Simulation summary

## adsorbate-free Pt(111), surface Pt atom (bonded to 9 Pt, and to C of the adsorbate; 0.1 Å above the adsorbate-free surface's top heavy atom; one of 3 alike) beside the adsorbed product of the step Pt(MeCp)Me3 → C9H15Pt* + H* (Pt(MeCp)Me3 dissociates at a C-H bond of the ring's methyl), θ = 0.94 nm⁻²
r2SCAN ΔSCF on r2SCAN+rVV10 geometries results
remark: its lab check passed, but had no case like this; the program warned about the relaxation's electronic state; the product may have lower forms
Pt 4f7/2 core-level binding energy (CLBE, Fermi-level reference, aligned to one measured peak): 71.08 eV
ΔBE(Pt 4f7/2) vs. the substrate peak: 0.02 eV
initial-state part of BE(Pt 4f7/2) − BE(substrate Pt 4f7/2): -0.14 eV
final-state term of ΔE_B(Pt 4f7/2) relative to the substrate peak: 0.16 eV